Simulation summary

reaction Cu(P(CH3)3)(acac)* → Cu(acac)* + P(CH3)3* on Al/Cu-terminated θ-CuAl2(101), acac: acetylacetonate; rev-vdW-DF2; transition-state Cu–P bond length for the bond being broken: 2.89 Å; abs(ν_imag) at the TS, rigid slab: 69 cm-1; net adsorbate charge at the transition state from Bader analysis: -1.32 e; change in forward activation energy on including zero-point energy: -0.02 eV